Calculated properties

vdW-DF2 predicts that the (110) surface of In2GeSTe2 [I4mm] (11.8 Å film) (remark: doubtful) has a density of states N(E) averaged over approximately E_F ± 0.2 eV of 0.303 states/eV per atom.